DFT results

According to DFT-r2SCAN, an O atom (bonded to 1 In, 1 Ga and 1 Zn; 3.18 Å from the defect) at interstitial H (charge -1; as a hydroxyl; nearest metals In at 2.6 Å, In at 2.6 Å, Ga at 2.7 Å, Ga at 2.8 Å and In at 2.8 Å) in a-InGaZnO4 (low density, 5.24 g/cc) (remark: not checked against measurements; a learned potential made the glass; metals trap two of the electrons, and in HSE06 such forms are almost never as stable as charge +1; without the cell's charged background, about 0.2 eV higher per unit of positive charge; with the core hole its sign may differ) has an initial-state O 1s core-level binding energy shift relative to the O average in the defect-free film of -0.06 eV and an initial-state O 1s core-level binding energy shift relative to the same atom in the defect-free structure of -0.12 eV.
At the r2SCAN+rVV10 level, a rearranged form of hydroxylated hexagonal La2O3(0001), with OH, after replacing 10.0 OH per nm² by F (1.20 nm² cell) (remark: a rebuilt layer, which a real surface needn't reach; from a provisional projection) shows an ICOHP_avg,before of retained La–O back bonds for surface La that ends up bonded to 3 added F of -3.50 eV and an avg. ICOHP (La–O back bonds, intact), after modification, surface La bound to 3 added F of -3.64 eV.